Computed values

Q: What does GGA-PBE give for cubic perovskite GeTiO<sub>3</sub>?
A: The lowest zone-center optical phonon frequency (negative if imaginary) is -239.9 cm^-1.

Q: What does SevenNet-l3i5 (machine-learned potential) give for the molybdenum rhenium phosphide MoReP<sub>2</sub> (space group P-3m1, No. 164)?
A: The ΔE<sub>f</sub> is -0.42 eV/atom.

Q: What does SCAN give for cubic double perovskite Ba<sub>2</sub>CaMoO<sub>6</sub> ((001) biaxial strain, ε = +3%) (remark: doubtful)?
A: The hole conductivity effective mass (directional harmonic mean) is 1.898 m0.

Task: estimate the GGA-PBE result for B5N2P3 (space group Imm2) (+2% biaxial strain in the (010) plane).
Answer: unit-cell parameter a 3.031 Å, lattice constant b 14.72 Å, c-axis length 4.302 Å, volumetric mass density 3.027 g cm⁻³, average nearest-neighbor distance 1.739 Å and min. B–1NN distance 1.595 Å

Task: estimate the EAM (force field) result for Fe5Co4Pd (space group P4/m).
Answer: atomic volume 11.7 Å3/atom

Q: What does DFT-LDA give for L12 Co<sub>3</sub>Pt?
A: The calculated electronic band gap is 0.00 eV.

Q: What does GGA-PBE give for alpha-quartz SiO<sub>2</sub> (space group P3<sub>2</sub>21, No. 154) (+3% biaxial strain parallel to (0001), zero out-of-plane strain)?
A: The E(ε) − E(0) is 4.861 meV per atom.

Task: estimate the GLLB-SC result for CdZn3Se4 (space group P-43m).
Answer: average electron effective mass 0.12 m0